DFT results

Q: What does ωB97M-V//PBE0-D3(BJ) give for the gas-phase reaction AlCl3 → AlCl2 + Cl (remark: not checked against measurements)?
A: The bond dissociation enthalpy, ΔH_298 is 487.8 kJ mol⁻¹, the reaction Gibbs energy, Δ_rG, at T = 298 K and p = 1 bar is 446 kJ mol⁻¹, the reaction Gibbs energy, Δ_rG, at T = 500 K and p = 1 bar is 417 kJ mol⁻¹ and the reaction Gibbs energy, Δ_rG, at T = 700 K and p = 1 bar is 388 kJ mol⁻¹.

Q: What does PBE0-D3(BJ) give for the gas-phase reaction LaCl2(SH) → LaCl2 + SH (remark: not checked against measurements)?
A: The bond dissociation enthalpy, ΔH_298 is 387.4 kJ mol⁻¹ and the reaction entropy at 298 K and 1 bar is 130 J/(mol K).

Q: What does ωB97M(2)//PBE0-D3(BJ) give for the gas-phase reaction ZnMe(NMe2) → ZnMe + NMe2 (remark: not checked against measurements)?
A: The bond dissociation enthalpy, ΔH_298 is 300.2 kJ mol⁻¹.

Task: estimate the ωB97M-V//PBE0-D3(BJ) result for the gas-phase reaction WF5Cl → WF5 + Cl.
Answer: bond dissociation enthalpy, ΔH_298 305.8 kJ mol⁻¹, reaction Gibbs energy, Δ_rG, at T = 298 K and p = 1 bar 258 kJ mol⁻¹, reaction Gibbs energy, Δ_rG, at T = 500 K and p = 1 bar 226 kJ mol⁻¹ and reaction Gibbs energy, Δ_rG, at T = 700 K and p = 1 bar 195 kJ mol⁻¹

Task: estimate the ωB97M(2)//PBE0-D3(BJ) result for the gas-phase reaction Y(iPr-amd)3 → Y(iPr-amd)2 + iPr-amd (iPr-amd: N,N'-diisopropylacetamidinato) (remark: not checked against measurements; the functionals disagree widely).
Answer: bond dissociation enthalpy, ΔH_298 506.0 kJ mol⁻¹

Task: estimate the r2SCAN-D4//PBE0-D3(BJ) result for the gas-phase reaction Ge(mmp)2 → Ge(mmp) + mmp (mmp: 1-methoxy-2-methyl-2-propoxo) (remark: not checked against measurements).
Answer: bond dissociation enthalpy, ΔH_298 376.3 kJ mol⁻¹

Q: What does ωB97M-V//PBE0-D3(BJ) give for the gas-phase reaction Bi(NH2)3 → Bi(NH2)2 + NH2 (remark: not checked against measurements)?
A: The bond dissociation enthalpy, ΔH_298 is 243.2 kJ mol⁻¹, the reaction Gibbs energy, Δ_rG, at T = 298 K and p = 1 bar is 194 kJ mol⁻¹, the reaction Gibbs energy, Δ_rG, at T = 500 K and p = 1 bar is 160 kJ mol⁻¹ and the reaction Gibbs energy, Δ_rG, at T = 700 K and p = 1 bar is 128 kJ mol⁻¹.

Q: What does r2SCAN-D4//PBE0-D3(BJ) give for the gas-phase reaction WO2(OiPr)2 → WO2(OiPr) + OiPr (remark: not checked against measurements)?
A: The bond dissociation enthalpy, ΔH_298 is 447.3 kJ mol⁻¹.

Task: estimate the PBE0-D3(BJ) result for the gas-phase reaction MgCp2(PH3) → MgCp2 + PH3 (remark: not checked against measurements; a ligand is only loosely held).
Answer: bond dissociation enthalpy, ΔH_298 6.6 kJ mol⁻¹ and reaction entropy at 298 K and 1 bar 83 J/(mol K)

Q: What does ωB97M(2)//PBE0-D3(BJ) give for the gas-phase reaction In(iPrCp) → In + iPrCp (remark: not checked against measurements; spin-orbit coupling is treated only roughly)?
A: The bond dissociation enthalpy, ΔH_298 is 313.0 kJ mol⁻¹.

Task: estimate the PBE0-D3(BJ) result for the gas-phase reaction ZrF4(CO) → ZrF4 + CO (remark: not checked against measurements).
Answer: bond dissociation enthalpy, ΔH_298 25.4 kJ mol⁻¹ and reaction entropy at 298 K and 1 bar 121 J/(mol K)

Task: estimate the ωB97M(2)//PBE0-D3(BJ) result for the gas-phase reaction Ru(CO)3(tBu-dad) → Ru(CO)3 + tBu-dad (tBu-dad: 1,4-di-tert-butyl-1,4-diazabutadiene) (remark: not checked against measurements).
Answer: bond dissociation enthalpy, ΔH_298 284.2 kJ mol⁻¹